Computed values

Task: estimate the r2SCAN+U result for potassium manganese fluoride (I4/mcm, tetragonal).
Answer: average partial charge on potassium by Bader partitioning 0.90 e, average partial charge on manganese by Bader partitioning 1.64 e and average partial charge on fluorine by Bader partitioning -0.85 e